First-principles data

Task: estimate the r2SCAN meta-GGA result for Cu4Cd2Ge2SeSTe6 [Cm].
Answer: mixing energy relative to Cu2CdGeSeTe3 and Cu2CdGeSTe3 in the Cm structure 0.886 meV per atom